DFT results

tetragonal FeCo2Sn [P4/mmm, no. 123] by r2SCAN -> volume 13.4 Å^3/atom